Task: estimate the revPBE result for W.
Answer: Fermi-surface average of vF 7.812 10⁵ m/s

Q: What does r2SCAN+rVV10 give for WMoS4 (R3m) (+3% uniaxial strain along [11-20])?
A: The hole eff. mass (directional harmonic avg.) is 0.579 m_e.

Q: What does DFT-r2SCAN give for TiNbRu₄Al₂ (R3̄m)?
A: The DOS within ~0.2 eV of EF is 0.543 states/eV per atom.

Task: estimate the SevenNet-0 (machine-learned potential) result for WCoGe (P-62m) (remark: without LO-TO splitting).
Answer: highest-frequency Γ mode without LO–TO splitting 268 cm⁻¹

Q: What does PET-OMat-S (machine-learned potential) give for HfZn (Pm3̄m)?
A: The longitudinal sound velocity vl (polycrystalline) is 3.891 km/s, the transverse sound velocity vt of the polycrystalline aggregate is 1.932 km/s and the elastic Debye temperature θD is 246.4 K.

Q: What does optB86b-vdW give for HfVTi₂O₈ (Cmm2) (+0.5% (100) biaxial strain) (remark: doubtful: the average over energy may be far from the value at the Fermi level itself, and can even change the other way)?
A: The DOS within ~0.4 eV of EF is 0.278 states/eV per atom.

Task: estimate the HSE06@PBE result for a nanosheet of CaH₂O₂ (under an in-plane biaxial strain of +1.5%).
Answer: EA 1.02 eV

Task: estimate the DFT-PBEsol result for Ba2ZrTe4 (I4/mmm).
Answer: lattice parameter along the a axis 5.510 Å, lattice constant c 17.24 Å, theoretical density 5.561 g cm⁻³ and average nearest-neighbor distance ⟨dNN⟩ 2.964 Å

Q: What does DFT-PBEsol give for LaInO₃ (R3̄c) ([0001] axis strained uniaxially by +1%)?
A: The mean strain normal to the load axis is -0.224 %.

Q: What does DFT-PBEsol give for W₄Mo₃ (Fmmm)?
A: The longest Mo bond length in the first coordination shell is 2.728 Å.

Experiment gives LiNbO3 (R3c) an optical gap of 3.8 eV (single crystal, approximate, absorption edge at 330 nm).
Q: What does DFT (LDA) give for paraelectric LiNbO3 (R-3c)?
A: The computed band-gap energy is 2.34 eV.

Q: What does DFT-HSE06 give for Pb₂SnTiO₆ (P4mm) (at 12 gigapascals)?
A: The computed band-gap energy is 2.93 eV.

In experiments on unstrained PbBi4Te7 (P-3m1), the band gap is 0.2 eV.
Task: estimate the revPBE+D3 result for kochkarite (PbBi₄Te₇) ([112̄0] axis strained uniaxially by +2.4%).
Answer: computed smallest valence-to-conduction band gap at the same k-point 0.276 eV

Task: estimate the DFT-r2SCAN result for InGa₂As₂Sb (Imm2).
Answer: computed band-gap energy 0.00 eV

Task: estimate the GFN1-xTB (tight binding) result for InGa₂AlP₄ (Amm2).
Answer: average volume per atom 22.9 Å³ per atom

Task: estimate the DFT (LDA) result for Hg2CuTi-type Mn₂CoGe ([001] axis strained uniaxially by -0.5%).
Answer: average volume per atom 11.0 Å³ per atom